First-principles data

| Crystal | Space group | Functional | Result | measured |
|---|---|---|---|---|
| TaNb₃(PO₄)₆ | R3 | r2SCAN | convex hull distance ΔE_hull 0.0 meV per atom; energy of cohesion 6.02 eV per atom; ρ 3.49 g/cm3; ΔEf with SOC -2.618 eV per atom | - |
| C₆H₈N₂O₂S | P1̄ | r2SCAN+rVV10 | average net Bader charge per C atom 0.64 e; average net Bader charge per H atom 0.13 e; average net Bader charge per O atom -1.22 e; average net Bader charge per N atom -1.30 e; average net Bader charge per S atom 0.14 e | - |
| strontium tantalum oxynitride (SrTaO₂N) | Cc | r2SCAN shifted to the HSE06 gap | theoretical onset energy in excess of the band gap Eg 0.19 eV; threshold energy for direct absorption of 10 per micrometer 3.33 eV; coefficient of direct absorption for 589 nm light 0.00 per μm; ideal solar conversion efficiency of a 0.5 micron thick PV cell without phonon-assisted absorption 12.5 % | - |
| Al₂PuAmO₆ | Cm | r2SCAN | net magnetic moment μ 1.1 Bohr magnetons per atom | - |
| C₄H₁₄Br₄N₂Pd | P2₁/c | r2SCAN+rVV10 | Bader volume averaged over N sites 12.6 Å^3; Bader volume averaged over H sites 4.8 Å^3; Bader volume averaged over Pd sites 17.8 Å^3; Bader volume averaged over C sites 8.2 Å^3; Bader volume averaged over Br sites 34.2 Å^3 | - |
| Sr(OH)2 | Pnma | r2SCAN shifted to the HSE06 gap | refractive index along the a axis at 589 nm 1.61; index of refraction along b at a wavelength of 589 nm 1.61; RI at 589 nm (along c) 1.62 | refractive index 1.61 (at 589 nm, greatest principal value), refractive index 1.588 (at 589 nm, least principal value) |
| Na2Mn2CrO6 | C2 | r2SCAN+U | Mn 3d PDOS per atom integrated over occupied states 4.9; centre of gravity of the occupied Mn 3d states with respect to the top of the valence band -4.34 eV; Cr 3d PDOS per atom integrated over occupied states 4.1; centre of gravity of the occupied Cr 3d states with respect to the top of the valence band -2.50 eV; O 2p PDOS per atom integrated over occupied states 5.1; centre of gravity of the occupied O 2p states with respect to the top of the valence band -3.73 eV | - |
| CsRhS2 | R-3m | r2SCAN | Bader volume averaged over Cs sites 30.7 Å^3; Bader volume averaged over Rh sites 15.5 Å^3; Bader volume averaged over S sites 21.8 Å^3 | - |
| Na4AgCl5 | Immm | r2SCAN | Ag 4d PDOS per atom integrated over occupied states 9.9; centre of gravity of the occupied Ag 4d states with respect to the top of the valence band -1.75 eV; Cl 3p PDOS per atom integrated over occupied states 5.7; centre of gravity of the occupied Cl 3p states with respect to the top of the valence band -2.58 eV | - |
| RbSrBeCl₅ | C2/c | r2SCAN+rVV10 | electron effective mass m* 0.49 m₀ | - |
| Ba₂YGeS₅ | Cmc2₁ | r2SCAN+rVV10 | average net Bader charge per Ba atom 1.49 e; average net Bader charge per Y atom 2.02 e; average net Bader charge per Ge atom 1.06 e; average net Bader charge per S atom -1.21 e | - |
| CeCoO₃ | Cmcm | r2SCAN+U | electron m* (∥ a) 12 m₀ | - |